Computed values

According to GGA-PBEsol, the band of the rock of CH3 bonded to N (mixed with the antisymmetric N-C stretch of CH3 bonded to N; the 2nd highest in wavenumber of 4 such; 2 modes per cell) at the reacting site before the step O-H* + O-SiMe2(NMe2)* → (O)2SiMe2* + HNMe2 (earlier: SiMe2(NMe2)2 binds at O-H and loses NMe2 as HNMe2) on amorphous SiO2 surface model (OH coverage = 4.1 nm⁻²) (1.5 nm² supercell) (remark: not checked against measurements; one small patch, and a learned potential made the glass) has an infrared intensity (per cell, field normal to the surface) of 49 km/mol.
At the optB88-vdW//rev-vdW-DF2 level, the reaction cyclo[CH(SiI)CHCHCHCH]* → (Cp)* + SiI* on Ni/Si-terminated NiSi(010) (axes b < a < c) (remark: not checked against measurements) shows a reaction energy (each species adsorbed separately) of -0.21 eV.